{"compound": "CsKPdBr4", "space_group": "Pmmm", "method": "PBE0@PBE", "computed E_g (direct) [eV]": 3.434}